Calculated properties

We ran r²SCAN on Ga₃InBa₂ (#69) and found that its electrons per atom (filled shells, Ga 4s) is 1.2, its band centre from the Fermi level (filled shells, Ga 4s) is -6.20 eV, its electrons per atom (filled shells, Ga 4p) is 2.6 and its band centre from the Fermi level (filled shells, Ga 4p) is -1.99 eV.
When AlLiCs₂Br₆ (#225) is calculated with HSE, the computed least direct gap is 3.60 eV, the computed band gap with spin-orbit coupling is 3.48 eV and the computed least direct gap with spin-orbit coupling is 3.48 eV.
When AcKSiS₄ (#11) is calculated with r²SCAN+rVV10, the mean Bader basin volume (K) is 21.7 Å³, the mean Bader basin volume (Ac) is 24.1 Å³, the mean Bader basin volume (Si) is 5.5 Å³ and the mean Bader basin volume (S) is 33.2 Å³.
When Ga₂AgRbCl₈ (#147) is calculated with r²SCAN+rVV10, the distance to the next valence band is 0.00 eV.
We ran r²SCAN on Sn₃AlMg₄Sr₂ (#115) and found that its absorption of a small sphere in water (400 to 700 nm) is 10 μm²/μm³ and its absorption of a small sphere in water (700 to 1350 nm) is 7.6 μm²/μm³.
When CrSrTlCl₆ (#163) is calculated with r²SCAN+U+rVV10, the electron mass (in the ab plane) is 5.0 m_e and the electron mass (along c) is 3.4 m_e.
When AuCuSc₄C₂ (#187) is calculated with r²SCAN, the mean Bader charge (Sc) is 1.66 e, the mean Bader charge (Cu) is -1.12 e, the mean Bader charge (Au) is -1.09 e and the mean Bader charge (C) is -2.21 e.
When MnLa₄Se₇ (#8) is calculated with r²SCAN+rVV10, the electrons per atom (filled shells, La 5d) is 1.8, the electrons per atom (filled shells, La 4f) is 0.2, the band centre from the valence band top (filled shells, La 4f) is -1.36 eV, the electrons per atom (filled shells, Mn 3d) is 5.3, the band centre from the valence band top (filled shells, Mn 3d) is -2.72 eV and the electrons per atom (filled shells, Se 4p) is 4.7.